AM05 predicts that BrFrI$_{2}$K$_{2}$ in Cm (remark: doubtful: it includes the strain energy of another functional's geometry) has a ΔH$_{f}$ of -1.59 eV per atom. HSE06 gives BePb$_{2}$SSe$_{2}$ in P$\bar{3}$m1 (remark: doubtful: it includes the strain energy of another functional's geometry) a ΔH$_{f}$ of -0.39 eV per atom. SevenNet-0+D3(BJ) (machine-learned potential) gives triclinic As₂OSeS in P1 a ΔH$_{f}$ of -0.45 eV per atom. r2SCAN predicts that InLi$_{5}$O$_{4}$ in P2/m has a ΔH$_{f}$ of -2.02 eV per atom. SCAN+rVV10 gives InKS in Pnma (remark: doubtful: it includes the strain energy of another functional's geometry) a ΔH$_{f}$ of -0.74 eV per atom. PBEsol predicts that Sc2CuZn3 in R-3m has a ΔH$_{f}$ of -0.34 eV per atom. rVV10 gives Ag3Sc2InSe6 in C2/m (remark: doubtful: it includes the strain energy of another functional's geometry) a ΔH$_{f}$ of -0.73 eV per atom. PBEsol gives NdNi4Cd in F-43m a ΔH$_{f}$ of -0.29 eV per atom.